formula; space group; functional; result
C14H18N12O8Zn; P-1, #2; r²SCAN+rVV10; "mean Bader basin volume (Zn) 8.9 Å³; mean Bader basin volume (C) 8.2 Å³; mean Bader basin volume (O) 17.5 Å³; mean Bader basin volume (N) 13.4 Å³; mean Bader basin volume (H) 3.9 Å³"
SrPdZnSb2; P4/nmm; DFT-r2SCAN; "permittivity at 633 nm (ε1) 6.2; permittivity at 633 nm (ε2) 11"
HgIr2S4; Fd-3m; DFT-r2SCAN; "nearest neighbours (Ir–S) 2.38 Å; nearest neighbours (Hg–S) 2.56 Å"
FrSn2Cl5; I4/mcm, #140; r²SCAN+rVV10 shifted to the HSE06 gap; "onset of direct absorption at 1 per μm 3.93 eV; calculated onset above band gap 0.08 eV; onset of direct absorption at 10 per μm 4.03 eV; direct absorption at 589 nm 0.00 per μm; efficiency of an ideal solar cell 0.5 μm thick by direct absorption 0.1 %"